Calculated properties

## HgCd2S3 [Cc], O on S's site
the study of a defect (r2SCAN+rVV10, against HSE06's band edges) results
defect formation energy at mid-gap under the most favorable growth conditions: 1.06 eV

## ordered Mg₀.₂₅Hg₀.₂₅Zn₀.₅Se [I4̄2m, #121], interstitial C atom (Cᵢ)
the study of a defect (r2SCAN+rVV10, against HSE06's band edges) results
defect formation energy at mid-gap under the most favorable growth conditions: 5.12 eV
ΔEf of the interstitial (EF at mid-gap, μ of the pure element): 5.12 eV

## Hg2CdTe3 [Cc], interstitial S
the study of a defect (r2SCAN+rVV10, against HSE06's band edges) results
defect formation energy at mid-gap under the most favorable growth conditions: 1.59 eV
ΔEf of the interstitial (EF at mid-gap, μ of the pure element): 1.05 eV

## Cd₂OTe [I4̄2d, #122], F dopant on a Te site (F_Te)
the study of a defect (r2SCAN, against HSE06's band edges) results
defect formation energy at mid-gap under the most favorable growth conditions: -0.35 eV

## AgCu₃In₄Te₈ (silver copper indium telluride) [P1, #1], interstitial F atom (Fᵢ)
the study of a defect (r2SCAN+rVV10, against HSE06's band edges) results
defect formation energy at mid-gap under the most favorable growth conditions: 0.50 eV
ΔEf of the interstitial (EF at mid-gap, μ of the pure element): -2.88 eV

## In₄SnSe₄ (indium tin selenide) [Pa3̄, #205], interstitial H atom (Hᵢ)
the study of a defect (r2SCAN, against HSE06's band edges) results
defect formation energy at mid-gap under the most favorable growth conditions: 1.05 eV

## ordered Mg₀.₄Cd₀.₆Se [I4̄m2, #119], Na dopant on a Mg site (Na_Mg)
the study of a defect (r2SCAN+rVV10, against HSE06's band edges, with one trapped carrier's self-interaction removed) results
defect formation energy at mid-gap under the most favorable growth conditions: 0.65 eV

## MgB₇ (magnesium boride) [Imma, #74], interstitial Li atom (Liᵢ)
the study of a defect (r2SCAN, against HSE06's band edges) results
defect formation energy at mid-gap under the most favorable growth conditions: 0.67 eV
ΔEf of the interstitial (EF at mid-gap, μ of the pure element): -0.03 eV